Ga2PAs [P3m1] (-1% biaxial strain in the (0001) plane) was studied in WC, where its E(ε) − E(0) equals 2.577 meV atom⁻¹ and its average of the two in-plane principal stresses (tension taken as positive) equals -1.879 GPa.
Within PBEsol, K2CaCl4 [C2/m] (biaxial ε∥ = +2%, (010) plane) is found to have an E(ε) − E(0) of 2.555 meV atom⁻¹ and an average of the two in-plane principal stresses (tension taken as positive) of 0.702 GPa.
Within PBEsol, LaYO3 [P3m1] (biaxial ε∥ = -1.5%, (0001) plane) is found to have an E(ε) − E(0) of 5.825 meV atom⁻¹ and an average of the two in-plane principal stresses (tension taken as positive) of -4.182 GPa.
InGaTe2 [P3m1] (biaxial ε∥ = +2.4%, (0001) plane) was studied in PET-OMat-S+D3(BJ) (machine-learned potential), where its E(ε) − E(0) equals 7.881 meV atom⁻¹ and its average of the two in-plane principal stresses (tension taken as positive) equals 1.552 GPa.
wurtzite InSb (under +3.6% shear between [1-100] and [0001]) was studied in PBEsol, where its E(ε) − E(0) equals 2.238 meV atom⁻¹ and its shear stress σs equals 0.581 GPa.
MgNbVO2F8 [Cm] (+3.6% uniaxial strain along [100], other dimensions held) was studied in r²SCAN+D3(BJ), where its E(ε) − E(0) equals 3.149 meV atom⁻¹ and its stress along the uniaxial loading direction (positive for tension) equals 1.860 GPa.
Within SevenNet-0 (machine-learned potential), HfMoGe [Pnma] (biaxial ε∥ = +1%, (010) plane) is found to have an E(ε) − E(0) of 1.040 meV atom⁻¹ and an average of the two in-plane principal stresses (tension taken as positive) of 0.978 GPa.
Within PET-MAD-S 1.6 (machine-learned potential), B3N2P [I-4m2] (+1.5% (110) biaxial strain, out-of-plane dimension fixed) is found to have an E(ε) − E(0) of 7.491 meV atom⁻¹ and an average of the two in-plane principal stresses (tension taken as positive) of 10.08 GPa.
B1 ScN (+4.5% axial strain along [111] at fixed cross-section) was studied in r²SCAN, where its E(ε) − E(0) equals 31.52 meV atom⁻¹ and its stress along the uniaxial loading direction (positive for tension) equals 19.38 GPa.
Within r²SCAN, CdZn3W4O16 [P2] (biaxial ε∥ = -1%, (100) plane) is found to have an E(ε) − E(0) of 1.597 meV atom⁻¹ and an average of the two in-plane principal stresses (tension taken as positive) of -2.325 GPa.
Within LDA, AgZnVO4 [I-4] (biaxial ε∥ = +0.8%, (100) plane) is found to have an E(ε) − E(0) of 0.398 meV atom⁻¹ and an average of the two in-plane principal stresses (tension taken as positive) of 0.546 GPa.
Within r²SCAN+D3(BJ), trigonal Se (biaxial ε∥ = -0.75%, (10-10) plane) is found to have an E(ε) − E(0) of 0.445 meV atom⁻¹ and an average of the two in-plane principal stresses (tension taken as positive) of -0.350 GPa.
Within GFN1-xTB (tight binding), In2GaAl2P5 [I-4m2] (under +2.25% shear between [110] and [001]) is found to have an E(ε) − E(0) of 1.464 meV atom⁻¹ and a shear stress σs of 0.901 GPa.
Within LDA, Se4O9 [R-3] (biaxial ε∥ = -2%, (0001) plane) is found to have an E(ε) − E(0) of 6.634 meV atom⁻¹ and an average of the two in-plane principal stresses (tension taken as positive) of -4.639 GPa.
β-TeO3 (under uniaxial strain of -1.6% in the [0001] direction) was studied in PBEsol, where its E(ε) − E(0) equals 1.665 meV atom⁻¹ and its stress along the uniaxial loading direction (positive for tension) equals -2.755 GPa.
Ga3AlN4 [R3m] (-1.6% uniaxial strain along [11-20]) was studied in PBEsol, where its E(ε) − E(0) equals 2.629 meV atom⁻¹ and its stress along the uniaxial loading direction (positive for tension) equals -4.755 GPa.